First-principles data

[r²SCAN+rVV10] Cu3In2Sb4 (space group P-42m): total magnetic moment per atom = 0.00 μB per atom
[r²SCAN+rVV10] vacancy-ordered double perovskite Rb2ZrI6 (space group Fm-3m): formation energy = -1.40 eV/atom
[r²SCAN+U] Li2NiFe2O5 (space group C2/m): density ρ = 4.51 g/cc, formation energy with respect to competing phases = 155 meV atom⁻¹, total density of states (TDOS) at EF = 0.20 per eV per atom
[r²SCAN+rVV10] Cr2SnTe5 (space group P3) (remark: the magnetic order is undecided): maximum atomic magnetic moment μ_max = 3.18 μB, saturation magnetization = 0.28 T, unsigned degree of spin polarisation at EF = 16 %, energy gain of the FM state over the most stable alternative spin configuration = 0.0 meV per magnetic atom
[r²SCAN] TiMnH (space group R3): formation energy = -0.21 eV/atom
[r²SCAN] CrRu3Si4 (space group R3): total magnetic moment per atom = 0.25 μB per atom
[HSE] Pb2HfReO6 (space group C2/m): calculated energy band gap = 1.56 eV
[the RPA on two polymorphs] sillimanite (Al2SiO5): RPA correction to the energy difference E − E_start = 0.0 meV atom⁻¹, energy with respect to the starting phase in the random-phase approximation = 0.0 meV atom⁻¹, reduction in the energy above the starting structure due to the RPA correction = 0.0 meV atom⁻¹
[r²SCAN+U] CuO (copper monoxide) (space group I4_1/acd): maximum atomic magnetic moment μ_max = 0.64 μB, saturation magnetization = 0.00 T, energy gain of the FM state over the most stable alternative spin configuration = -72.9 meV per magnetic atom; vs expt.: CuO (C2/c): ordered moment = 0.65 μB (for Cu)
[r²SCAN] Sr2GeTcO6 (space group Fm-3m): maximum atomic magnetic moment μ_max = 1.64 μB, saturation magnetization = 0.00 T, energy gain of the FM state over the most stable alternative spin configuration = -45 meV per magnetic atom
[GGA-PBEsol] (102)-oriented CaCoN surface (space group P4_2/mmc): vacuum work function = 3.52 eV
[r²SCAN+rVV10] AlSi2Bi (space group P2221): formation energy = 0.20 eV/atom
[PBEsol+DMFT at 600 K] Rh5V3O16 (space group Cmmm), double counting: following, bands: pbesol, kelvin: 600: spectral weight on magnetic ions normalised to the total at the poorer edge of the DMFT energy gap, assigned 0 if there is no gap or a broad band sets it = 0.00 %
[HSE] MgAl2SbAsSe4 (space group P3m1): calculated energy band gap = 0.12 eV
[r²SCAN+DMFT at 600 K, paramagnetic] RuRe2O6 (space group Pbcn), double counting: following, bands: r2scan, kelvin: 600: m*/m_band (DMFT) = 1.02, γ per formula unit (DMFT) = 3.7 mJ/(mol K²), maximum single-axis long-lived local moment of the paramagnetic phase from DMFT = 0.05 μB, maximum root-mean-square z component of the instantaneous local moment in DMFT = 1.32 μB
[r²SCAN+rVV10] CuInO(AsO4) (space group P2_1/c): average volume per atom = 12.1 Å³/atom